At the DFT-r2SCAN level, YMg₂Rh₃ (P3̄m1) shows an average Bader charge of Y of 1.58 e, an average Bader charge of Mg of 1.58 e and an average Bader charge of Rh of -1.58 e.
According to DFT-r2SCAN, Rh₅Pt₄ (I4/mmm) has a CIE 1976 lightness of 92, a CIELAB a* of 0.00, a CIELAB b* of 3 and a C*_ab of 3.